When RuWO5 (space group Amm2) is calculated with CHGNet 0.3.0 (machine-learned potential), the bulk modulus is 170 GPa. We ran PET-OMAD-S (machine-learned potential) on LiRhCuBi (space group F-43m) and found that its elastic constant C11 is 89.71 GPa, its elastic constant C12 is 106.5 GPa and its elastic constant C44 is 28.82 GPa. When Au3In4Sn2 (space group P-3m1) (uniaxial strain ∥ [0001]: +1.5%) is calculated with GGA-PBEsol, the theoretical band gap is 0.00 eV. We ran rigid-ion Morse (force field) on MnZnO2 (space group Cm) (remark: doubtful) and found that its elastic Debye temperature is 326.5 K. When ZrNb5CN5 (space group P3m1) is calculated with PET-OMat-S (machine-learned potential), the volume is 11.2 Å³/atom. When D022 Mn3Ga (space group I4/mmm) (+3% uniaxial strain along [100]) is calculated with revTPSS, the net moment is 0.42 μB/atom. As measured, unstrained Mn3Ga (D022, I4/mmm) has a saturation moment per atom of 0.26 μB. We ran GGA-PBE on Y2CoGa8 (space group P4/mmm) ((110) biaxial strain, ε = +1.6%) and found that its theoretical band gap is 0.00 eV. We ran GGA-PBEsol on Ti3VO6 (space group R3) (uniaxial strain ∥ [11-20]: +0.75%) and found that its mean transverse strain is -0.262 %. We ran GGA-PBE on CdAgPO4 (space group Cmcm) ((001) biaxial strain, ε = -0.5%) (remark: doubtful) and found that its hole mass (harmonic mean over directions) is 1.592 m_e. We ran LDA+SOC on NaLi2 (space group Fd-3m) (pressure: 2.5 GPa) and found that its density of states within about 0.2 eV of the Fermi level is 0.471 states/eV per atom. We ran SevenNet-0 (machine-learned potential) on Ta2W2CN3 (space group Imm2) (uniaxial strain ∥ [100]: -1.2%) and found that its energy relative to the unstrained cell is 1.785 meV/atom and its uniaxial stress, positive in tension is -4.431 GPa. We ran LDA on ordered Hf0.5Zr0.5N (space group P-6m2) ((10-10) biaxial strain, ε = +0.75%) and found that its density of states within about 0.2 eV of the Fermi level is 0.267 states/eV per atom.